Calculated properties

At the r2SCAN+U level, orthorhombic Ca₂Fe₂O₅ (#46) shows a linear pressure coefficient of Eg of -21.5 meV/GPa, a computed band gap volume deformation potential of 2.94 eV, a computed slope of the minimum direct gap vs. ln(V/V0) of 2.54 eV, a d ln M/d ln V of 0.09 and an inverse volume compressibility of 137 GPa.